| compound | case | method | remark | result |
|---|---|---|---|---|
| vacancy-compensated Sr-doped Pca2₁ HfO2, Sr on 6.25% of cation sites and vacancies on 3.12% of O sites | stress-free, single Hf30Sr2O62 special quasirandom structure, lowest-barrier path found without constraints for polarization reversal in 32 formula units | HSE06 on r2SCAN+rVV10 geometries | - | calculated band gap (at the transition state) 5.42 eV |
| wurtzite-type Zn0.67Mg0.33O with beryllium substituted on 8.33% of the cation sites | zero stress, one Zn28Mg16Be4O48 special quasirandom structure (SQS) | r²SCAN | the same calculation in HSE06 missed its lab check | calculated band gap (counting any defect levels) 2.26 eV |
| (100) 180° domain wall in orthorhombic Pca21 HfO2 | tetragonal mode not reversed, polar layers shifted ½ cell, strain ⊥ P: 0% along a, -3% along b | HSE06 on r2SCAN+rVV10 geometries | not checked against measurements | calculated band gap (of a single domain, on the supercell's k-mesh) 6.06 eV; calculated band gap (with the walls, on the supercell's k-mesh) 6.09 eV; valence band edge relative to a single domain's 0.00 eV; conduction band edge relative to a single domain's 0.02 eV |
| Sr-doped tetragonal (P42/nmc) ZrO2 with Sr on 3.12% of cation sites and compensating vacancies on 1.56% of O sites | in-plane lattice fixed to the polar phase's (111) plane at 0% biaxial strain, most stable orientation of this phase, one Zr31SrO63 special quasirandom structure | HSE06 on r2SCAN+rVV10 geometries | not checked against measurements | calculated band gap (counting any defect levels) 5.55 eV |
| anatase-phase TiO2 with 1 Be substituted for Ti and 1 O atom removed in a cell of 12 formula units | lowest-energy configuration found, relaxed to zero stress, space group Cm | DD-PBE0 on r2SCAN+rVV10 geometries | not checked against measurements | calculated band gap 4.14 eV |
| Sn-substituted Hf0.5Zr0.5O2 (monoclinic, P21/c) with a Sn cation fraction of 6.25% | zero stress, one Hf15Zr15Sn2O64 special quasirandom structure (SQS) | HSE06 on r2SCAN+rVV10 geometries | not checked against measurements | calculated band gap (counting any defect levels) 5.19 eV |
| rutile TiO2 with 1 Al for Ti and 1 Ta for Ti in 8 formula units | lowest arrangement found, (110) film clamped to the lattice of IrO2, space group Cm | HSE06 on r2SCAN+rVV10 geometries | not checked against measurements; for one orientation of the dopants | calculated band gap 3.63 eV |
| Sr-doped tetragonal (P42/nmc) HfO2 with Sr on 3.12% of cation sites and compensating vacancies on 1.56% of O sites | in-plane lattice fixed to the polar phase's (111) plane at -3% biaxial strain, most stable orientation of this phase, one Hf31SrO63 special quasirandom structure | HSE06 on r2SCAN+rVV10 geometries | not checked against measurements; the tetragonal cell is distorted, and is tetragonal only on average | calculated band gap (counting any defect levels) 5.59 eV |
| polar orthorhombic (Pca21) Hf0.5Zr0.5O2 with Gd on 6.25% of the cation sites, Si on 3.12% of the cation sites and compensating vacancies on 1.56% of the O sites | stress-free, one quasi-random Zr15Hf14Gd2SiO63 cell | HSE06 on r2SCAN+rVV10 geometries | not checked against measurements; 4f levels left out | calculated band gap (counting any defect levels) 5.25 eV |
| Co-doped tetragonal (P42/nmc) Hf0.5Zr0.5O2 with Co on 6.25% of cation sites and compensating vacancies on 3.12% of O sites | zero stress, one Hf15Zr15Co2O62 special quasirandom structure (SQS) | r²SCAN | not checked against measurements; the tetragonal cell is distorted, and is tetragonal only on average | calculated band gap (counting any defect levels) 2.33 eV |
| (Ge, Ti) co-doped monoclinic ZrO2 (P21/c) with 3.12% Ge and 3.12% Ti on the cation sites | zero stress, one Zr30GeTiO64 special quasirandom structure (SQS) | r2SCAN+rVV10 | not checked against measurements | calculated band gap (counting any defect levels) 3.45 eV |
| wurtzite-type Ga0.75Sc0.25N with gadolinium substituted on 12.5% of the cation sites | zero stress, one Ga30Sc12Gd6N48 special quasirandom structure (SQS) | HSE06 | this method missed its lab check; 4f levels left out | calculated band gap (counting any defect levels) 3.37 eV |